According to r²SCAN, Cu2Al2O5 (space group P2/m) has a volume of 10 Å³/atom. According to r2SCAN+rVV10, TiVO<sub>4</sub>(NO<sub>3</sub>) (space group P6<sub>3</sub>mc, #186) has a volume of 14 Å³/atom. At the r2SCAN+rVV10 level, Cu<sub>2</sub>CSe<sub>3</sub> (space group Cmc2<sub>1</sub>, #36) shows a volume of 18 Å³/atom. According to r2SCAN+rVV10, Mg<sub>3</sub>SiPN<sub>5</sub> (space group P1, #1) has a volume of 11 Å³/atom. According to r²SCAN, Pd<sub>10</sub>In<sub>7</sub> (space group P-31m, #162) has a volume of 18 Å³/atom. According to r²SCAN, TiAu<sub>6</sub> (space group P4/n, #85) has a volume of 17 Å³/atom. According to r2SCAN+rVV10, AgSiTe<sub>2</sub> (space group P2<sub>1</sub>/c, #14) has a volume of 31 Å³/atom. At the r2SCAN+U level, BaSrTiF<sub>6</sub> (space group Pbcn, #60) shows a volume of 17 Å³/atom.